Task: estimate the PBEsol result for an W_4 cluster adsorbed on the α-cristobalite SiO₂(101) surface at a coverage of 4.9 single silanols/nm² (before reaction with the surface) (remark: the same calculation in r2SCAN+rVV10 missed its lab check; may include a change of the surface itself; rests on an intact structure that is metastable against reacting with the surface).
Answer: energy of the heaped or upright form less the flat-lying form 0.32 eV

Q: What does ωB97M-V//ωB97X-D3(BJ) give for the gas-phase dissociative electron attachment e⁻ + GaMe(OH2) → Ga(OH2) + CH3⁻ (remark: not checked against measurements)?
A: The thermochemical reaction threshold ΔE(0 K) is 2.64 eV.

Task: estimate the ωB97M-V//ωB97X-D3(BJ) result for gaseous Ni(CO)2(PF3) (name: dicarbonyl(trifluorophosphine)nickel) (remark: not checked against measurements; the double hybrid and the other functionals disagree).
Answer: ionization energy without geometry relaxation 8.36 eV and adiabatic IP 7.64 eV

Task: estimate the r2SCAN result for an In atom (bonded to 5 O and 1 H; to 5 O without the defect; 1.96 Å from the defect) at interstitial H (charge -1; as H on metal; nearest metals Zn at 1.6 Å, In at 2.0 Å, Ga at 2.9 Å, Ga at 3.1 Å and In at 3.3 Å) in low-density non-crystalline InGaZnO₄ (mass density 5.24 g/cm³) (remark: such values missed their lab check, which had only other elements; a learned potential made the glass; usually not the lowest form at this charge).
Answer: ¹¹⁵In quadrupole coupling C_Q (eQV_zz/h) -84 MHz and asymmetry parameter η of the electric field gradient tensor 0.54

Q: What does RPBE//rev-vdW-DF2 give for SiCl adsorbate on IrSi(011) with Si termination, indexed with axes b < a < c (remark: the same calculation in rev-vdW-DF2 missed its lab check)?
A: The formation energy w.r.t. SiH₄(g) + HCl(g) + H₂(g) is -1.48 eV.

Q: What does RPBE//rev-vdW-DF2 give for EtCpH adsorbed on Ni/Si-terminated NiSi(111) (EtCpH: 1-ethylcyclopentadiene) (remark: the same calculation in rev-vdW-DF2 missed its lab check)?
A: The adsorption energy (negative values indicate binding) is -0.58 eV and the ΔE_f [CH₄(g)/H₂(g) reference] is 7.37 eV.

Task: estimate the r2SCAN-D4//ωB97X-D3(BJ) result for the gas-phase dissociative electron attachment e⁻ + TaCl5(NHMe2) → TaCl4(NHMe2)⁻ + Cl (remark: not checked against measurements).
Answer: thermochemical reaction threshold ΔE(0 K) 2.46 eV

Q: What does transition-state theory on optB88-vdW//r2SCAN+rVV10 give for tetrakis(dimethylamido)titanium adsorbed on a full inhibitor layer of butanethiol (bound by BuSH → C4H9S* + ½ H2; 5.7 per nm²), less one molecule per cell, on clean Ru(0001) (supercell area of 1.57 nm²) (remark: not checked against measurements; with estimated vibrations)?
A: The base-10 logarithm of the rate constant for desorption of the intact molecule in s⁻¹ at 150 °C is 9.9, the base-10 logarithm of the rate constant for desorption of the intact molecule in s⁻¹ at 250 °C is 11.6 and the base-10 logarithm of the rate constant for desorption of the intact molecule in s⁻¹ at 350 °C is 12.8.

Q: What does r2SCAN-D4/SMD//B3LYP-D4 give for water attack on Si(SiH₃)(SnH₃)(OH)–H (molecular model of SiGeSn) with Si–H bond scission in the aqueous phase (direct mechanism in pure water, no adduct, 3 extra explicit H2O) (remark: this method missed its lab check)?
A: The G(reactant complex) − G(separated reactants) at 25 °C is 10.1 kJ mol⁻¹, the Gibbs energy of activation Δ‡G from separated reactants (silicon–oxygen bond formation, silicon–hydrogen bond cleavage and 3 hydrogen transfers, T = 25 °C) is 89.1 kJ mol⁻¹ and the G(product complex) − G(separated reactants) at 25 °C is -67.5 kJ mol⁻¹.

Task: estimate the ωB97M-V//ωB97X-D3(BJ) result for gaseous Ir(O2CH) (name: (formato)iridium) (remark: not checked against measurements; a ground state's spin is unsure).
Answer: ionization energy without geometry relaxation 8.66 eV, adiabatic IP 8.04 eV, VEA 1.28 eV, adiabatic electron affinity (rearranged anion) 1.90 eV and VDE (rearranged anion) 2.31 eV

Q: What does scalar-relativistic r2SCAN give for a free pair of neutral cadmium and thallium atoms (lowest-energy spin-unrestricted solution found)?
A: The twice the total spin projection (2S_z) at 0.9 Å is 1, the twice the total spin projection (2S_z) at 1 Å is 1, the twice the total spin projection (2S_z) at 1.1 Å is 1, the twice the total spin projection (2S_z) at 1.2 Å is 1, the twice the total spin projection (2S_z) at 1.3 Å is 3 and the twice the total spin projection (2S_z) at 1.4 Å is 3.

Task: estimate the r2SCAN molecular dynamics result for one impact of a neutral 25 eV Ar atom on Si(100)-(2×1):F with one F per dimer Si atom (incident along the normal, aimed at a point 0.1 Å from the highest atom, which is F, on a line that passes 0.11 Å from F 1.5 Å above the top and 0.60 Å from Si at the top, slab at 0 K) (remark: one trajectory, not a mean).
Answer: E_kin of the remaining atoms at the final time step (510 fs) 6.26 eV, ΔE_pot at end of run (510 fs) 8.74 eV and total energy absorbed by the damping that represents the bulk at the final time of 510 fs 8.81 eV

Task: estimate the r2SCAN+rVV10 result for polar orthorhombic Hf₀.₅Zr₀.₅O₂ with both Si substitution (3.12% of cation sites) and uncompensated O-site vacancies (3.12% of O sites) (relaxed lattice parameters and positions (zero stress), one Zr₁₆Hf₁₅SiO₆₂ SQS, no configurational averaging) (remark: not checked against measurements).
Answer: ε_r^S (static, mean) 23.5, average high-frequency dielectric constant ε_∞ 5.26, ε_aa(0) at fixed strain, a being the long axis 20.6, static dielectric constant along b at fixed strain 24.5 and static relative permittivity ε_r along the polar c-axis at constant strain 25.5

Task: estimate the ωB97M-V//ωB97X-D3(BJ) result for the H⁻ + AlFCl⁺ ion-pair channel of gas-phase AlHFCl under electron impact (remark: not checked against measurements).
Answer: thermochemical reaction threshold ΔE(0 K) 11.01 eV

Q: What does HSE06 on r2SCAN geometries (VASP) give for Y substituting for Ga at the (111) coherent twin boundary in GaP in F4̄3m (rotation twin, charge state 0, relative to the same site in the bulk) (remark: not checked against measurements)?
A: The site energy at 1.2 Å from the fault center toward the anion face (hexagonal stacking) is -0.057 eV and the site energy ΔE in a cubic stacking environment, 2.0 Å from the centre of the planar defect towards the cation-terminated face is -0.116 eV.

Task: estimate the binary-encounter-Bethe (BEB) theory on Hartree-Fock orbitals with an ωB97M-V threshold result for gaseous AsF2Br (name: bromodifluoroarsine) (remark: not checked against measurements).
Answer: electron-impact TICS at 12 eV 0.102 Å², electron-impact TICS at 15 eV 1.00 Å², electron-impact TICS at 20 eV 2.58 Å², electron-impact TICS at 30 eV 5.21 Å², electron-impact TICS at 50 eV 7.57 Å² and electron-impact TICS at 70 eV 8.22 Å²